First-principles data

DFT-r2SCAN gives a neutral W vacancy (site 3 of 3) in HfW3N2 (P4mm) (24-atom cell) an avg. 1NN radial relaxation around the defect (+ outward, − inward) of 0.110 angstrom and a maximum host-atom displacement of 0.158 angstrom.